Computed values

Compound & System & Functional & Remark & Harmonic wavenumber [cm⁻¹] & Harmonic frequency ω with an O atom 0.98 Å away from the defect's H labeled as ¹⁸O instead of ¹⁶O [cm⁻¹] \\
\hline
rutile (titanium dioxide) & H-H pair (Hᵢ–Hᵢ), charge +2, C1 symmetry, local vibrational mode: the 4th highest of 4, a bend or wag of H across its bond to O & DFT (r2SCAN) & the perfect host has unstable modes in r2SCAN & 1067 & 1066 \\